{"formula": "triclinic Li₂Mn₅O₁₀", "sg": "No. 2", "xc": "r2SCAN+U", "calculated smallest valence-to-conduction band separation at the same k-point [eV]": 1.22}
{"formula": "monoclinic MnF₃ (manganese trifluoride)", "sg": "No. 15", "xc": "r2SCAN+U", "opposite-spin valence band edge below the VBM [eV]": 2.56, "width of the fully spin-polarized energy window above the CBM [eV]": 2.69}
{"formula": "rhombohedral Sc₄NiRh₂Pd", "sg": "No. 166", "xc": "DFT-r2SCAN", "number of 3d electrons per scandium atom in filled states": 1.8, "Sc 3d-band center vs. EF (occupied states) [eV]": -2.54, "number of 3d electrons per nickel atom in filled states": 8.9, "Ni 3d-band center vs. EF (occupied states) [eV]": -2.02, "number of 4d electrons per rhodium atom in filled states": 8.4, "Rh 4d-band center vs. EF (occupied states) [eV]": -2.89}
{"formula": "NbNiS2", "sg": "P21/c", "xc": "r2SCAN+rVV10", "Ni-3d N(EF) per eV per Ni atom": 0.18, "Nb-4d N(EF) per eV per Nb atom": 0.35, "S-3p N(EF) per eV per S atom": 0.053}
{"formula": "Sr2AlV11O22", "sg": "Amm2", "xc": "DFT-HSE06", "calculated band gap [eV]": 1.3}
{"formula": "rhombohedral HgCdO₂", "sg": "No. 166", "xc": "DFT-r2SCAN", "VB1–VB2 splitting [eV]": 0.00}
{"formula": "tetragonal ScMg₂Sb", "sg": "No. 123", "xc": "DFT-r2SCAN", "density of states at the Fermi energy [per eV per atom]": 0.52}
{"formula": "trigonal Ba₃NiSn₂O₉", "sg": "No. 164", "xc": "r2SCAN+U", "Ba-5d N(EF) per eV per Ba atom": 0.022, "Ni-3d N(EF) per eV per Ni atom": 0.22, "Sn-5s N(EF) per eV per Sn atom": 0.010, "Sn-5p N(EF) per eV per Sn atom": 0.013, "O-2p N(EF) per eV per O atom": 0.51}
{"formula": "monoclinic Y₂Sc₃Ru₂", "sg": "No. 12", "xc": "DFT-r2SCAN", "Re(ε) at 633 nm": 3.5, "imaginary part of the relative permittivity at 633 nm": 21}
{"formula": "YScAu6", "sg": "Pmm2", "xc": "DFT-r2SCAN", "number of 4d electrons per yttrium atom in filled states": 2.3, "Y 4d-band center vs. EF (occupied states) [eV]": -3.23, "number of 3d electrons per scandium atom in filled states": 1.9, "Sc 3d-band center vs. EF (occupied states) [eV]": -2.66, "number of 5d electrons per gold atom in filled states": 9.7, "Au 5d-band center vs. EF (occupied states) [eV]": -4.68}
{"formula": "monoclinic SrLaMnRuO₆", "sg": "No. 7", "xc": "r2SCAN+U shifted to the HSE06 gap", "RI (long-wavelength limit)": 2.92, "high-frequency relative permittivity": 8.50, "refractive index at 589 nm": 1.94, "long-wavelength birefringence": 0.067, "birefringence value (Δn) at λ = 589 nm": 0.112, "direct absorption onset at α = 1 μm⁻¹ [eV]": 1.00}
{"formula": "monoclinic Y₂MnC₂", "sg": "No. 12", "xc": "DFT-r2SCAN", "calculated band gap [eV]": 0.0}
{"formula": "trigonal Rb₃CaHg₂Cl₉", "sg": "No. 164", "xc": "r2SCAN+rVV10", "ΔHf [eV atom⁻¹]": -1.8}
{"formula": "MgHfAgIn", "sg": "P4mm", "xc": "DFT-r2SCAN", "ΔHf [eV atom⁻¹]": -0.1}
{"formula": "Au2GeTe2", "sg": "P21/c", "xc": "r2SCAN+rVV10", "hole effective mass at 2° from [101] [mₑ]": 0.17, "hole effective mass at 10° from [101̄] [mₑ]": 1.1, "mh* along b [mₑ]": 1.1}
{"formula": "monoclinic CuMnSe₄", "sg": "No. 14", "xc": "DFT-r2SCAN", "mean atoms-in-molecules (AIM) charge on Cu [e]": 0.55, "mean atoms-in-molecules (AIM) charge on Mn [e]": 1.15, "mean atoms-in-molecules (AIM) charge on Se [e]": -0.42}
{"formula": "RbSnClF2", "sg": "Cm", "xc": "r2SCAN+rVV10", "distance to the convex hull [meV per atom]": 53, "cohesive energy [eV atom⁻¹]": 3.82, "crystal density [g/cc]": 3.74, "formation energy with SOC [eV atom⁻¹]": -2.341}
{"formula": "ScRh5Al4", "sg": "P4/mmm", "xc": "DFT-r2SCAN", "mean atoms-in-molecules (AIM) charge on Sc [e]": 1.54, "mean atoms-in-molecules (AIM) charge on Rh [e]": -1.94, "mean atoms-in-molecules (AIM) charge on Al [e]": 2.04}
{"formula": "BaNi2Ge", "sg": "R-3m", "xc": "DFT-r2SCAN", "Re(ε) at 633 nm": -1.2, "imaginary part of the relative permittivity at 633 nm": 13}
{"formula": "hexagonal Mg₂IrIn₃", "sg": "No. 194", "xc": "DFT-r2SCAN", "number of 5d electrons per iridium atom in filled states": 8.3, "Ir 5d-band center vs. EF (occupied states) [eV]": -2.34, "number of 5s electrons per indium atom in filled states": 1.1, "In 5s-band center vs. EF (occupied states) [eV]": -6.22, "number of 5p electrons per indium atom in filled states": 2.6, "In 5p-band center vs. EF (occupied states) [eV]": -3.62}
{"formula": "monoclinic Tl₄CePu₃O₁₂", "sg": "No. 12", "xc": "r2SCAN+U", "minimum Pu–O interatomic distance [Å]": 1.95, "minimum Ce–O interatomic distance [Å]": 2.20, "minimum Tl–O interatomic distance [Å]": 3.04}
{"formula": "monoclinic Sr₅Mn₂N₆", "sg": "No. 15", "xc": "DFT-r2SCAN", "minimum Mn–N interatomic distance [Å]": 1.77, "minimum Sr–N interatomic distance [Å]": 2.51}
{"formula": "monoclinic Tl(NH₃)₂Cl", "sg": "No. 15", "xc": "r2SCAN+rVV10", "calculated minimum direct band gap with spin-orbit coupling [eV]": 3.64}
{"formula": "Tl2GeAs2Te6", "sg": "P-3", "xc": "r2SCAN+rVV10", "ρλ along the worst axis [×10⁻¹⁶ Ω m²]": 720}
{"formula": "Sm3Bi7", "sg": "Immm", "xc": "r2SCAN+rVV10", "mean Bader atomic volume of samarium [Å3]": 20.8, "mean Bader atomic volume of bismuth [Å3]": 35.4}
{"formula": "Ba2IrPt3Sb4", "sg": "P-4m2", "xc": "DFT-r2SCAN", "ħω_p (intraband, unscreened) [eV]": 4.10, "unscreened plasma energy (minimum over polarisation directions) [eV]": 1.86, "lowest plasmon energy [eV]": 12.52, "Q_LSP (−ε′/ε″) at 633 nm": 0.20, "solar absorptance of an opaque sample [%]": 46, "visible transmittance T_vis at a film thickness of 10 nm [%]": 38}
{"formula": "PbCuInCl6", "sg": "P-31c", "xc": "r2SCAN+rVV10", "main component Vzz of the EFG tensor at Pb [×10²¹ V/m²]": 0.38, "lead electric field gradient (EFG) asymmetry parameter": 0.00, "main component Vzz of the EFG tensor at Cu [×10²¹ V/m²]": 0.51, "copper electric field gradient (EFG) asymmetry parameter": 0.00, "Cu NQCC (absolute value) [MHz]": 2.73, "max. NQR freq. (Cu) [MHz]": 1.37}
{"formula": "triclinic SrMo(PO₄)₂", "sg": "No. 2", "xc": "r2SCAN+U", "G [GPa]": 23.0, "modulus of elasticity [GPa]": 58.7, "Poisson's ratio": 0.27, "crystal density [g/cc]": 3.80, "B [GPa]": 29.4, "elastic anisotropy (universal index)": 4.9}
{"formula": "rhombohedral Cd₂GeI₆", "sg": "No. 166", "xc": "r2SCAN+rVV10", "minimum Cd–I interatomic distance [Å]": 2.99, "minimum Ge–I interatomic distance [Å]": 3.00}
{"formula": "tetragonal Co₂Pt₃Zn", "sg": "No. 123", "xc": "DFT-r2SCAN", "atomic volume [Å^3/atom]": 14}
{"formula": "ErWO4Cl", "sg": "C2/m", "xc": "DFT-r2SCAN", "VB1–VB2 splitting [eV]": 0.25}
{"formula": "orthorhombic Mg₅Tl₂", "sg": "No. 72", "xc": "DFT-r2SCAN", "volume-normalised absorption cross-section of a small spherical particle in water over 400–700 nm [μm²/μm³]": 7.9, "volume-normalised absorption cross-section of a small spherical particle in water over 700–1350 nm [μm²/μm³]": 2.3}